Q: What does r2SCAN give for tetragonal Ti-Ru-Pd compound Ti4RuPd in P4/mmm?
A: The elastic constant (C11) is 292 GPa, the elastic constant (C12) is 97.7 GPa, the elastic constant (C13) is 119 GPa, the elastic constant (C33) is 221 GPa, the elastic constant (C44) is 87.8 GPa and the elastic constant (C66) is 75.6 GPa.

Q: What does r2SCAN+rVV10 give for monoclinic Ca6AsP2Cl3 in C2/m?
A: The electron effective mass is 0.48 electron masses.